First-principles data

With RPBE//rev-vdW-DF2, we obtain for the transfer of one hydrogen atom from HCOOH* to the surface, leaving COOH*, on Ir(211) initially covered with 1.6 Cp rings/nm² (lateral cell area: 1.82 nm²) (remark: any barrier to entering the layer is left out) an Ea,app (from the gas-phase reactant) of -0.12 eV.
Calculations on the reaction Ru(EtCp)(dmpd)* → Ru(cyclo[C(CH2CH3)CCHCHCH])(dmpd)* + H* on Ru(10-15) precovered with 5.9 CO per nm² (1.69 nm² cell, dmpd: 2,4-dimethylpentadienyl) with rev-vdW-DF2 (remark: this method missed its lab check on clean surfaces' barriers; the barrier may be too high, as the path starts above the reactants' lowest state; any barrier to entering the layer is left out) yield an Ea,app (from the gas-phase reactant) of -2.19 eV.
With optB88-vdW//rev-vdW-DF2, we obtain for the reaction Rh(CH2CHCH2)3* → Rh(CH2CHCH2)2* + CH2CHCH2* on Rh(211) precovered with 7.3 CO per nm² (1.78 nm² cell) (remark: the same calculation in rev-vdW-DF2 missed its lab check on clean surfaces' barriers; any barrier to entering the layer is left out) an Ea,app (from the gas-phase reactant) of -2.48 eV.
With RPBE//rev-vdW-DF2, we obtain for the elementary step MoO2Cl2* → MoO2Cl* + Cl* on Al-covered Mo(321) with 5.4 preadsorbed Al atoms per nm² (lateral cell area: 1.11 nm²) an Ea,app (from the gas-phase reactant) of -2.66 eV.